First-principles data

Crystal; Space group; Theory; Result
hexagonal ThCu₂; P6/mmm; r2SCAN meta-GGA; "electrons per atom (filled shells, Th 6d) 3.2; band centre from the Fermi level (filled shells, Th 6d) -2.44 eV; electrons per atom (filled shells, Th 5f) 0.5; band centre from the Fermi level (filled shells, Th 5f) -1.80 eV; electrons per atom (filled shells, Cu 3d) 9.6; band centre from the Fermi level (filled shells, Cu 3d) -3.42 eV"
orthorhombic MgZr₂N₃; Pnma; r2SCAN meta-GGA; "electrons per atom (filled shells, Zr 4d) 2.3; band centre from the Fermi level (filled shells, Zr 4d) -4.44 eV; electrons per atom (filled shells, N 2p) 4.4; band centre from the Fermi level (filled shells, N 2p) -4.41 eV"
monoclinic PbLa₂Br₈; C2/m; r2SCAN+rVV10; "electrons per atom (filled shells, Pb 6s) 2.0; band centre from the valence band top (filled shells, Pb 6s) -6.42 eV; electrons per atom (filled shells, Pb 6p) 1.4; electrons per atom (filled shells, La 5d) 1.6; electrons per atom (filled shells, La 4f) 0.2; band centre from the valence band top (filled shells, La 4f) -1.50 eV"
tetragonal Sr₂AgGa₃Ge₄; P4̄m2; r2SCAN meta-GGA; "electrons per atom (filled shells, Ag 4d) 9.8; band centre from the Fermi level (filled shells, Ag 4d) -5.25 eV; electrons per atom (filled shells, Ga 4s) 1.2; band centre from the Fermi level (filled shells, Ga 4s) -6.99 eV; electrons per atom (filled shells, Ga 4p) 2.2; band centre from the Fermi level (filled shells, Ga 4p) -4.32 eV"